## yttrium metaphosphate (YP3O9) (Cc, #9)
r2SCAN results
remark: signs depend on the cell's orientation
piezoelectric stress constant (e11): -0.11 C m⁻²
piezoelectric stress constant (e12): -0.19 C m⁻²
piezoelectric stress constant (e13): -0.12 C m⁻²
piezoelectric stress constant (e15): -0.02 C m⁻²
piezoelectric stress constant (e24): 0.16 C m⁻²
piezoelectric stress constant (e26): 0.09 C m⁻²

## Janus SnSeS (P3m1, #156), T = 600 K
r²SCAN+rVV10 results
phonon frequency below which 50% of the heat is carried for a grain size of 100 nm: 62 cm^-1
phonon frequency below which 90% of the heat is carried for a grain size of 100 nm: 118 cm^-1

## Sr2Au3ZnGe4 (P-4m2, #115)
r2SCAN results
Tc using a Morel–Anderson pseudopotential μ* of 0.10: 2.1 K
Tc using a Morel–Anderson pseudopotential μ* of 0.16: 0.91 K

## K4BaU3O12 (Im-3m, #229)
HSE06 results
high-frequency relative permittivity: 3.70
refr. index: 1.92
birefringence Δn: 0.000
optical reflectivity at photon energies below Eg: 0.100
high-frequency polarizability α∞: 38.8 Å³ per formula unit